Computed values

| Crystal | Case | Functional | Remark | Log10 of the forward rate constant in s⁻¹ (200 °C) | Log10 of the forward rate constant in s⁻¹ (300 °C) | Log10 of the forward rate constant in s⁻¹ (400 °C) | Log10 of the backward rate constant in s⁻¹ (300 °C, per site at unit coverages) | Log10 of the reaction probability per collision from the gas (300 °C) |
|---|---|---|---|---|---|---|---|---|
| elementary step Rh(acac)(CO)2* → Rh(CO)2* + acac* over Rh(100) | acac: acetylacetonate | harmonic transition-state theory on optB88-vdW//rev-vdW-DF2 | the same calculation in rev-vdW-DF2 missed its lab check on barriers | 3.7 | 5.5 | 6.8 | 5.9 | 0.0 |